Calculated properties

Q: What does RPBE//rev-vdW-DF2 give for AlCl3(a) → AlCl2(a) + Cl(a) on the Al-terminated (100) face of NiAl?
A: The activation barrier relative to the adsorbed reactant is 0.24 eV and the transition-state energy relative to the gas-phase reactant is -1.64 eV.

Q: What does ωB97M-V/SMD//B3LYP-D4 with 12 explicit outer waters and a learned potential's vibrations give for the aqueous conversion of [Mn(C2HO4)(H2O)4]⁺ (octahedral, sextet, ligand bound by 2 carboxyl O, protonated at carboxyl O) to [Mn(C2HO4)(H2O)5]⁺ (octahedral, sextet, ligand bound by 1 carboxyl O, protonated at carboxyl O) (balanced by liquid water; ligand, in any protonation state: oxalate) (remark: not checked against measurements; unsure by about 10 kJ/mol)?
A: The change in standard Gibbs free energy at 25 °C is 2.0 kJ/mol.

Task: estimate the r²SCAN with a full core hole result for an O atom (of a hydroxyl; neighbours Zn at 2.05 Å (which has 5 O), Zn at 2.08 Å (5 O), In at 2.34 Å (5 O); H at 0.973 Å; 0.97 Å from the defect) at interstitial H (charge +1; as a hydroxyl; nearest metals Zn at 2.5 Å, Zn at 2.6 Å, In at 2.7 Å, Zn at 2.9 Å and Zn at 3.0 Å) in InGaZnO<sub>4</sub> quenched into the amorphous state at 3 K ps⁻¹ (remark: such values missed their lab check; a learned potential made the glass).
Answer: change in oxygen K-edge X-ray absorption onset energy from that of the same atom without the defect 1.64 eV and shift in the center of gravity of the O K-edge absorption relative to the same atom without the defect 0.67 eV

Q: What does rev-vdW-DF2 give for AlI3 adsorbed on Al-terminated θ-CuAl2(001) precovered with 1.1 iPr-amd per nm² (1.83 nm² cell, iPr-amd: N,N'-diisopropylacetamidinate) (remark: the surface itself rearranges)?
A: The net Bader charge of the adsorbate is -1.16 e, the ΔWF on adsorption is 0.75 eV and the highest adsorbate normal-mode frequency (harmonic approximation) is 319 cm⁻¹.

Q: What does DFT (r2SCAN) give for a pair made of Cd replacing Mg and a Mg monovacancy (CdMg–VMg) in MgO (magnesium monoxide) (at the global minimum of its migration energy profile) (remark: not checked against measurements)?
A: The lowest principal value of the elastic dipole tensor for q = -2, E<sub>F</sub> = E<sub>VBM</sub> (positive = expansive) is 11.8 eV, the intermediate principal component of the defect elastic dipole in charge state -2, Fermi energy at the valence-band maximum, positive for a defect that expands the host is 13.5 eV and the largest elastic dipole eigenvalue at charge -2, Fermi energy at the valence-band maximum (positive if the lattice expands) is 15.0 eV.

Q: What does LDA on r²SCAN+rVV10 geometries give for a short-circuited TiN(111)/ZrO<sub>2</sub>(001)/TiN(111) capacitor with a polar Pca2_1 film and Ti-terminated electrodes (8 cation planes thick, rock-salt TiN strained to fit the film, abrupt single-domain model, polarization counted from cubic fluorite, with 1 O added for each outermost cation at its top interface) (remark: not checked against measurements)?
A: The Φ<sub>Bn</sub>(P↑) − Φ<sub>Bn</sub>(P↓), averaged over both interfaces is 0.09 eV and the energy difference between polarization states (up minus down) is -0.34 J/m2.

Q: What does DFT (r2SCAN) give for a pair made of a Zr monovacancy and interstitial H (V<sub>Zr</sub>–H<sub>i</sub>) in zircon-type ZrSiO<sub>4</sub> (charge -3, atom: O with 1 H at 0.98 Å, 1 Si at 1.64 Å and 1 Zr at 2.27 Å, 1.0 Å from the defect)?
A: The O Bader charge q (ground state) is -1.50 e and the shift in the QTAIM atomic charge of O from its value in the defect-free crystal is -0.02 e.

Q: What does G0W0@ωB97X-D3(BJ)//ωB97X-D3(BJ) give for gaseous BMe2Ph (name: dimethyl(phenyl)borane)?
A: The IE of occupied level 7, numbered from the top with degenerate levels merged is 14.2 eV, the IE of occupied level 8, numbered from the top with degenerate levels merged is 14.5 eV, the IE of occupied level 9, numbered from the top with degenerate levels merged is 14.6 eV, the IE of occupied level 10, numbered from the top with degenerate levels merged is 14.9 eV, the IE of occupied level 11, numbered from the top with degenerate levels merged is 15.0 eV and the IE of occupied level 12, numbered from the top with degenerate levels merged is 15.9 eV.

Q: What does PBEsol on HSE06 geometries give for a pair made of Y replacing Zr and interstitial H (Y<sub>Zr</sub>–H<sub>i</sub>) in monoclinic zirconium(IV) oxide (space group P2<sub>1</sub>/c) (charge -1, spin 1/2, about C1 symmetry, nucleus: Zr with 7 O at 2.03 to 2.29 Å, 3.32 Å from the atom with the most spin) (remark: hardly checked against measurements for such a metal; this charge is never the stable one; the orbital term is left out, and may be large; the isotropic part lacks core polarization)?
A: The anisotropic component (A∥ − A<sub>iso</sub>)/2 of the ⁹¹Zr hyperfine tensor is -1.75 MHz.

Q: What does DFT-PBEsol give for the band of the bend of CH bonded to two C and O (mixed with the C-C stretch of CH3 bonded to C; the lower in wavenumber of 2 such; one mode per cell) at the reacting site after the step AlMe2(OiPr) → AlMe(OiPr)* + Me* on bare Mo(110) (1.1 nm² cell) (remark: not checked against measurements; the product may have lower forms)?
A: The infrared intensity per cell for polarization perpendicular to the surface is 0.5 km/mol.

Task: estimate the LAK on r²SCAN geometries result for Si-substituted GaP (F-43m, Ga-site dopant fraction 6.25%, dopant concentration 1.5×10²¹ cm⁻³) (non-SOC calculation, ordered array of neutral impurities, host at its undoped r2SCAN lattice constants) (remark: the same calculation in HSE06 missed its lab check).
Answer: rigid-band electron optical effective mass of the undoped host at equal carrier density 0.431 m_e and unscreened Drude plasma frequency of the pure host with equivalent rigid-band electron doping 2.22 eV

Q: What does RPBE//rev-vdW-DF2 give for WOF<sub>4</sub> adsorbed on the silicon-terminated (112) face of tetragonal WSi<sub>2</sub> already covered with 18.5 tungsten atoms per square nanometer (A = 1.24 nm²) (remark: the same calculation in rev-vdW-DF2 missed its lab check on clean surfaces; an adsorbed state may be short-lived; it may split as it lands; the layer is metastable; it binds differently on the clean surface)?
A: The coverage-induced change in adsorption energy from the clean surface (positive if weaker) is -4.13 eV.

Task: estimate the one-shot HSE06 on r²SCAN+rVV10 orbitals and geometries result for a slab model of the orthorhombic Pca21 HfO<sub>2</sub> (011) surface (free-standing, 8 cation layers) (polar axis: c, cell area: 37 Å², adsorbed H<sub>2</sub>O: 3 per face, H⁺ moved from positive to negative face: 1) (remark: not checked against measurements; the bare film is only metastable; some molecules are loosely bound and turn easily; sensitive to the arrangement of H).
Answer: ionization energy shift with respect to the bare film (referenced to the bulk band edge, average of both faces) 0.23 eV

Q: What does r²SCAN on HSE06 geometries give for Re replacing Si (ReSi) in 4H-carborundum (space group P6<sub>3</sub>mc) (4H polytype, charge +2, spin 1/2, on the quasi-cubic site of Si, about C1 symmetry, nucleus: C with 3 Si at 1.92 to 1.94 Å and 1 Re at 1.94 Å, 1.94 Å from the atom with the most spin)?
A: The net spin within the atom's Voronoi cell is 0.028 electrons.

Q: What does binary-encounter-Bethe (BEB) theory on G0W0 levels//ωB97X-D3(BJ) give for gaseous SiH3(CF3) (name: (trifluoromethyl)silane) (remark: this method missed its lab check)?
A: The total electron-impact ionization cross section at the peak is 8.91 Å².

Task: estimate the DD-r²SCAN result for interstitial W (W<sub>i</sub>) in alpha-aluminum(III) oxide (space group R-3c) (N↑ − N↓ equivalent to 2 μB at q = +2 and 1 μB at q = +1) (remark: such barriers missed their lab check, and real ones can be far lower).
Answer: nonradiative electron capture barrier in the Marcus approximation, charge state +2 before capture 1.15 eV

Q: What does DFT (r2SCAN) give for an H atom (of a hydroxyl; nearest O at 0.980 and 1.91 Å; its O has Zn at 1.98 Å (which has 4 O), In at 2.21 Å (3 O)) at interstitial H (charge -1; as a hydroxyl; nearest metals Zn at 2.4 Å, In at 2.5 Å, Zn at 2.6 Å, In at 2.8 Å and In at 3.1 Å) in a-InZnO (In:Zn = 2:1) (remark: such values missed their lab check, which had only other elements; a learned potential made the glass; metals trap two of the electrons, and in HSE06 such forms are almost never as stable as charge +1; includes a lasting rearrangement of the glass)?
A: The ²H NMR quadrupolar coupling parameter C_Q is 0.250 MHz and the asymmetry η<sub>Q</sub> of the quadrupole coupling tensor is 0.04.

Q: What does hybrid DFT (HSE06) give for hydrogen interstitial (H_i) in amorphous In-Sn oxide with In:Sn = 5:1 (mean of 3 sites, hydroxyl O bonded to 2 In + 1 Sn, E<sub>F</sub> = E<sub>CBM</sub>, relative to ½H<sub>2</sub>) (remark: a learned potential made the glass; not checked against measurements)?
A: The formation energy in charge state +1 is -1.19 eV.

Task: estimate the result of a mean-field microkinetic model on r²SCAN+rVV10//rev-vdW-DF2 (worse than guessing on published processes) for thermal ALD of Ir on Ir(211) from Ir(EtCp)(chd), then H2O (doses: 10 Pa for 2 s then 100 Pa for 10 s, with 5 s purges, chd: 1,3-cyclohexadiene) (remark: this model missed its lab check; every site acts as a step edge in the model; the precursor already loosens a ligand as it lands; the model has no sink for the precursor's carbon, so any that stays limits growth; no growth of Ir; that may be false, as this functional puts deposition too far uphill).
Answer: net growth per cycle (GPC) of Ir at 200 °C 0.00 atoms/nm², net growth per cycle (GPC) of Ir at 300 °C 0.00 atoms/nm² and net growth per cycle (GPC) of Ir at 400 °C 0.026 atoms/nm²

Q: What does DFT (r2SCAN) give for an O atom (bonded to 4 In; 3.88 Å from the defect) at an O vacancy holding two H (charge 0; as two H on metals; the missing O was bonded to 3 In; nearest metals In at 2.1 Å, In at 2.2 Å, In at 2.2 Å, In at 3.0 Å and In at 3.4 Å) in non-crystalline In–Ga–Zn oxide with [In]:[Ga]:[Zn] = 4:1:1 (remark: not checked against measurements; a learned potential made the glass; with the core hole its sign may differ)?
A: The O 1s binding energy shift in the initial-state approximation, relative to the O mean in the pristine film is 0.14 eV and the initial-state chemical shift of the O 1s XPS binding energy from the same atom's defect-free value is 0.04 eV.

Q: What does hybrid DFT (HSE06) give for S on O's site next to interstitial H in alpha-quartz SiO2 (space group P3221) (charge 0, spin 1/2, about C1 symmetry, nucleus: O with 2 Si at 1.61 Å, 2.55 Å from the atom with the most spin) (remark: this charge is never the stable one)?
A: The ¹⁷O A-tensor eigenvalue of smallest magnitude is -14.8 MHz, the ¹⁷O principal hyperfine coupling constant (middle by magnitude) is -14.9 MHz, the ¹⁷O principal hyperfine coupling constant (largest in magnitude) is -22.2 MHz and the core contribution to the ¹⁷O Fermi contact term is 1.44 MHz.

Q: What does rev-vdW-DF2 give for an ordered monolayer of the amine C12H27N (R-NH2 → RNH2*, R = dodecyl) on clean silver (111) surface (4.63 molecules/nm², 1 per cell) (remark: this kind of calculation missed its lab check)?
A: The SAM thickness (uncoated surface's top atom to molecules' top atom, H atoms excluded) is 14.8 Å.

Q: What does PBEsol ΔSCF on HSE06 geometries give for an O atom (bonded to 1 Al at 1.71 Å and 1 Hf at 1.95 Å with an angle of 152°; 3.2 Å from the defect's centre; 0.4 Å into the amorphous HfO2 from the interface) at an O vacancy with added F (charge +1; 0.1 Å into the amorphous Al2O3 from the interface) in a stack of amorphous HfO<sub>2</sub>/amorphous Al<sub>2</sub>O<sub>3</sub> heterostructure (remark: atoms' shifts narrowly missed their lab check; one small model of the interface; includes a wider rearrangement of the stack; atoms move off their sites)?
A: The defect-induced shift in the O 1s binding energy of the same atom is -0.81 eV, the O 1s ΔBE, initial-state part (with defect minus without, same atom) is -0.78 eV and the contribution of final-state screening to the oxygen 1s XPS shift compared with the same atom without the defect is -0.03 eV.

Q: What does HSE06 ΔSCF on r²SCAN+rVV10 geometries give for a surface O atom (bonded to 2 Sn, and to Si of the adsorbate; level with the adsorbate-free surface's top heavy atom) beside reacted SiMe3Cl (split into C3H9Si (on O) and Cl (on Sn)) on bare (110)-oriented surface of rutile-structured SnO<sub>2</sub> (at a coverage of 0.78/nm²) (remark: its lab check passed, but had no case like this; other products may be lower)?
A: The O 1s core ionization energy (relative to the vacuum level of the surface with no adsorbate, calibrated using one experimental peak) is 537.49 eV and the binding energy offset of the oxygen 1s photoemission peak from the substrate's own peak is 0.48 eV.